AM05 gives Ag3BiO4 (P-43m) a frequency of the lowest Γ-point optical mode (negative values denote imaginary frequencies) of 18.49 cm⁻¹.
HSE06 gives ZnAlSbSe (R3m, no. 160) a theoretical direct gap E<sub>g</sub>,dir of 0.970 eV and a direction-averaged hole mass m<sub>h</sub> (harmonic mean) of 0.229 mₑ.
r2SCAN gives TiNi<sub>6</sub>Bi (P4/mmm, no. 123) a ΔE<sub>f</sub> of -0.12 eV/atom.
LDA gives Ti<sub>3</sub>Ga<sub>2</sub> (P4/mbm, no. 127) a density of states within about 0.2 eV of the Fermi energy of 1.218 states/eV per atom, a Voigt–Reuss–Hill shear modulus of 65.32 GPa, a Young's modulus (Voigt–Reuss–Hill average) of 169.4 GPa, a c<sub>11</sub> of 242.6 GPa, a c<sub>12</sub> of 64.18 GPa and a c<sub>13</sub> of 126.9 GPa.
rev-vdW-DF2 predicts that Nb<sub>2</sub>CSTe (P3m1, no. 156) has a mean atomic volume of 17.6 Å³ per atom.
PBEsol gives Ca<sub>3</sub>Sc<sub>2</sub>O<sub>6</sub> (I4/mmm, no. 139) a theoretical direct gap E<sub>g</sub>,dir of 2.917 eV.
LDA predicts that C<sub>8</sub>H<sub>4</sub>N<sub>2</sub>S<sub>2</sub> (P2<sub>1</sub>/c, no. 14) (remark: doubtful) has an electron effective mass m* of 4.39 mₑ.
EAM (force field) predicts that Fe<sub>2</sub>Pt<sub>3</sub>Ni<sub>2</sub> (Cm, no. 8) (ε<sub>biax</sub> = -3% in the (010) plane, all other strains zero) has a strain energy E<sub>s</sub> of 31.64 meV atom⁻¹ and a mean biaxial stress (tension positive) of -14.67 GPa.
PBEsol gives MgBeGe<sub>2</sub>P<sub>4</sub> (I-4, no. 82) a theoretical direct gap E<sub>g</sub>,dir of 1.202 eV.
PBEsol predicts that rock-salt ScBi (Fm-3m, no. 225) has a theoretical energy gap of 0.00 eV.
r2SCAN gives KInS<sub>2</sub> (Pna2<sub>1</sub>, no. 33) a ΔE<sub>f</sub> of -1.13 eV/atom.
v2-sregTM gives Ba<sub>2</sub>TiTaO<sub>6</sub> (Fm-3m, no. 225) a density of states within about 0.2 eV of the Fermi energy of 0.226 states/eV per atom.